Simulation summary

bare (110)-oriented molybdenum surface, surface Mo atom (bonded to 10 Mo, and to C and Co of the adsorbate; 0.1 Å above the adsorbate-free surface's top heavy atom; one of 2 alike) beside intact adsorbed CoCp(CO)2, surface coverage 0.89 nm⁻² by r2SCAN+rVV10 → smallest bonded Mo–Mo distance 2.70 angstrom, longest Mo–Mo bond 3.21 angstrom, surface–adsorbate Mo–C bond length 2.33 angstrom, surface–adsorbate Mo–Co bond length 2.78 angstrom